DFT results

HSE06 with spin-orbit coupling run on Ca3AuGe3 (C2/m) finished: log10 of the conduction electron concentration in cm⁻³ at 300 K (HSE06) = 21.4